| formula | space group | case | method | remark | result |
|---|---|---|---|---|---|
| 6H-carborundum | - | Mo(Si) (site 1 of 3), 4.17% Mo substitution | optB86b-vdW | doubtful: the moment doesn't fit the electron count, so bands are partly filled on this k-mesh | total spin magnetic moment of the cell 0.986 μ_B; maximum site-projected spin moment 0.725 μ_B |
| tetragonal Ag₂ZnCl₄ | #82 | Ga(Zn), sublattice concentration 1/5 | DFT (r2SCAN) | - | total spin magnetic moment of the cell 1 μ_B; maximum site-projected spin moment 0.306 μ_B |
| hexagonal ordered Si₀.₅Ge₀.₅ | #186 | Mn(Si) (site 1 of 3), sublattice concentration 1/18 | WC | doubtful: the moment doesn't fit the electron count, so bands are partly filled on this k-mesh | total spin magnetic moment of the cell 3.444 μ_B; maximum site-projected spin moment 3.297 μ_B |
| Cs3RbBr4 | Cmmm | Te substituting for Br (next to 5 Cs and 1 Rb), 1 in 16 | r²SCAN+rVV10 | - | total spin magnetic moment of the cell 1 μ_B; maximum site-projected spin moment 0.790 μ_B |
| Cs4Cl3Br | Pm-3m | neutral Cs vacancy (next to 2 Br and 4 Cl), 32-atom cell | mTASK | doubtful | total spin magnetic moment of the cell 0.998 μ_B |
| monoclinic Cd₄Hg₄S₅Te₃ | #6 | Sb(Te) (site 1 of 3), sublattice concentration 1/6 | DFT (LDA) | doubtful: the moment doesn't fit the electron count, so bands are partly filled on this k-mesh | total spin magnetic moment of the cell 0.665 μ_B; maximum site-projected spin moment 0.270 μ_B |
| tetragonal BaCu₂O₂ | #141 | Pb(Cu), sublattice concentration 1/12 | mBEEF | doubtful | total spin magnetic moment of the cell 0.335 μ_B; maximum site-projected spin moment 0.080 μ_B |
| Pb8S5Se3 | Cm | Sb substituting for Se (site 3 of 3), 16.7% Sb | DFT-PBEsol | doubtful | total spin magnetic moment of the cell 0.159 μ_B; maximum site-projected spin moment 0.037 μ_B |